Task: estimate the DFT (PBE) result for a Ca2OsH6(111) slab (space group Fm-3m, no. 225) (4.1 Å film).
Answer: ionization energy 3.7 eV

Q: What does AM05 give for Na2GeO3 (space group Cmc21, no. 36)?
A: The energy of formation is -1.8 eV/atom.